Calculated properties

Compound	Method	Remark	Result
orthorhombic InS(010)/rhombohedral KPrTe<sub>2</sub>(10-14) junction, fit 2	r2SCAN+rVV10	-	work of separation W<sub>sep</sub> 0.640 J/m2; shortest nearest-neighbour distance across the interface 2.82 angstrom; interface dipole potential step ΔV 1.75 eV
Pm-3m SrHg(111) on C2/c Nb2O5(100)	r2SCAN+rVV10	-	shortest nearest-neighbour distance across the interface 2.37 angstrom; interface dipole potential step ΔV -2.38 eV
cubic RuAl(110) contact on tetragonal GeO<sub>2</sub>(110), fit 3	r2SCAN+rVV10 with HSE06 band edges	this method failed a lab check: a barrier's change between two metals on one substrate	n-type Schottky barrier 0.894 eV; p-type Schottky barrier 2.86 eV
R-3m RbTbS2(10-14) on R-3 CaPdF6(01-12)	r2SCAN+rVV10	-	work of separation W<sub>sep</sub> 1.41 J/m2; shortest nearest-neighbour distance across the interface 2.11 angstrom; interface dipole potential step ΔV -1.86 eV
cubic Li<sub>2</sub>S(110)/cubic GaP(110) junction	r2SCAN+rVV10	-	work of separation W<sub>sep</sub> 1.31 J/m2; shortest nearest-neighbour distance across the interface 2.43 angstrom; interface dipole potential step ΔV -1.47 eV
Fm-3m Th(111) on Fddd TiSi2(001), fit 4	r2SCAN+rVV10	-	work of separation W<sub>sep</sub> 2.87 J/m2; shortest nearest-neighbour distance across the interface 2.76 angstrom; work function of Th minus that of TiSi<sub>2</sub> -0.0693 eV
hexagonal NbSi<sub>2</sub>(0001) contact on trigonal MgO<sub>2</sub>H<sub>2</sub>(0001)	r2SCAN+rVV10 with HSE06 band edges	this method failed a lab check: a barrier's change between two metals on one substrate	n-type Schottky barrier 2.55 eV; p-type Schottky barrier 3.99 eV
rhombohedral NaHoS<sub>2</sub>(0001)/monoclinic Al<sub>2</sub>O<sub>3</sub>(100) heterojunction, fit 2	r2SCAN+rVV10 with HSE06 band edges	4f levels left out	VBO (NaHoS<sub>2</sub> relative to Al<sub>2</sub>O<sub>3</sub>) 3.71 eV; CBO (NaHoS<sub>2</sub> relative to Al<sub>2</sub>O<sub>3</sub>) 0.179 eV